## Ag<sub>3</sub>O<sub>4</sub>V (C2/c)
DD-r2SCANH with spin-orbit coupling results
excess of the smallest direct bandgap over the fundamental bandgap at the DD-r2SCANH level: 0.39 eV

## alpha-Ca<sub>2</sub>O<sub>4</sub>Si (P-3m1)
DD-r2SCANH results
excess of the smallest direct bandgap over the fundamental bandgap at the DD-r2SCANH level: 0.00 eV

## AuCs<sub>8</sub>Ga<sub>3</sub>In<sub>5</sub>Tl<sub>3</sub> (R-3)
DD-r2SCANH with spin-orbit coupling results
excess of the smallest direct bandgap over the fundamental bandgap at the DD-r2SCANH level: 0.08 eV

## Ca<sub>3</sub>O<sub>9</sub>Tl<sub>4</sub> (Cm)
DD-r2SCANH with spin-orbit coupling results
excess of the smallest direct bandgap over the fundamental bandgap at the DD-r2SCANH level: 0.50 eV

## AlPO4 (P6222)
DD-r2SCANH results
excess of the smallest direct bandgap over the fundamental bandgap at the DD-r2SCANH level: 0.02 eV

## Gd2S3-type Y2O3 (Pnma)
DD-r2SCANH with spin-orbit coupling results
excess of the smallest direct bandgap over the fundamental bandgap at the DD-r2SCANH level: 0.00 eV

## anti-Ruddlesden–Popper As<sub>2</sub>Ca<sub>4</sub>O
DD-r2SCANH with spin-orbit coupling results
excess of the smallest direct bandgap over the fundamental bandgap at the DD-r2SCANH level: 0.26 eV

## RhSbSe (P2<sub>1</sub>3)
DD-r2SCANH with spin-orbit coupling results
excess of the smallest direct bandgap over the fundamental bandgap at the DD-r2SCANH level: 0.36 eV

## CCaO<sub>3</sub> (P-1)
DD-r2SCANH results
excess of the smallest direct bandgap over the fundamental bandgap at the DD-r2SCANH level: 0.22 eV

## BaGeMgTe<sub>4</sub> (I-4)
DD-r2SCANH with spin-orbit coupling results
excess of the smallest direct bandgap over the fundamental bandgap at the DD-r2SCANH level: 0.00 eV

## Ca2SnS4 (P2/m)
DD-r2SCANH with spin-orbit coupling results
excess of the smallest direct bandgap over the fundamental bandgap at the DD-r2SCANH level: 0.00 eV

## CaO<sub>4</sub>S (P-6)
DD-r2SCANH results
excess of the smallest direct bandgap over the fundamental bandgap at the DD-r2SCANH level: 0.04 eV

## Ag<sub>6</sub>O<sub>7</sub>Se<sub>2</sub> (R-3m)
DD-r2SCANH with spin-orbit coupling results
excess of the smallest direct bandgap over the fundamental bandgap at the DD-r2SCANH level: 0.03 eV

## Al<sub>2</sub>Se<sub>4</sub>Zn (I4<sub>1</sub>22)
DD-r2SCANH with spin-orbit coupling results
excess of the smallest direct bandgap over the fundamental bandgap at the DD-r2SCANH level: 0.18 eV

## Ba2(C2O4)(O2) (C2/m)
DD-r2SCANH with spin-orbit coupling results
excess of the smallest direct bandgap over the fundamental bandgap at the DD-r2SCANH level: 0.31 eV

## tetragonal InTe<sub>2</sub>Tl
DD-r2SCANH with spin-orbit coupling results
excess of the smallest direct bandgap over the fundamental bandgap at the DD-r2SCANH level: 0.08 eV

## BaO (P6<sub>3</sub>mc)
DD-r2SCANH with spin-orbit coupling results
excess of the smallest direct bandgap over the fundamental bandgap at the DD-r2SCANH level: 0.37 eV

## NbO<sub>5</sub>V (C2/m)
DD-r2SCANH with spin-orbit coupling results
excess of the smallest direct bandgap over the fundamental bandgap at the DD-r2SCANH level: 0.06 eV

## G-La<sub>2</sub>O<sub>7</sub>Si<sub>2</sub> (P2<sub>1</sub>/c)
DD-r2SCANH with spin-orbit coupling results
excess of the smallest direct bandgap over the fundamental bandgap at the DD-r2SCANH level: 0.07 eV

## B<sub>2</sub>O<sub>6</sub>SrZr (P-31c)
DD-r2SCANH with spin-orbit coupling results
excess of the smallest direct bandgap over the fundamental bandgap at the DD-r2SCANH level: 0.00 eV

## hexagonal O<sub>4</sub>PY (P6<sub>2</sub>22)
DD-r2SCANH with spin-orbit coupling results
excess of the smallest direct bandgap over the fundamental bandgap at the DD-r2SCANH level: 0.00 eV

## Br<sub>2</sub>I<sub>2</sub>RbTl (Pnna)
DD-r2SCANH with spin-orbit coupling results
excess of the smallest direct bandgap over the fundamental bandgap at the DD-r2SCANH level: 0.01 eV

## xenotime-type LuO<sub>4</sub>P
DD-r2SCANH with spin-orbit coupling results
excess of the smallest direct bandgap over the fundamental bandgap at the DD-r2SCANH level: 0.00 eV

## Al<sub>5</sub>Be<sub>4</sub>In<sub>4</sub>LiN<sub>20</sub>Si<sub>6</sub> (Pc)
DD-r2SCANH with spin-orbit coupling results
excess of the smallest direct bandgap over the fundamental bandgap at the DD-r2SCANH level: 0.17 eV

## BaHfSe3 (Pnma)
DD-r2SCANH with spin-orbit coupling results
excess of the smallest direct bandgap over the fundamental bandgap at the DD-r2SCANH level: 0.00 eV

## H<sub>14</sub>P<sub>6</sub>Si<sub>5</sub> (I2<sub>1</sub>3)
DD-r2SCANH results
excess of the smallest direct bandgap over the fundamental bandgap at the DD-r2SCANH level: 0.03 eV

## OsSbSe (P2<sub>1</sub>/c)
DD-r2SCANH with spin-orbit coupling results
excess of the smallest direct bandgap over the fundamental bandgap at the DD-r2SCANH level: 0.21 eV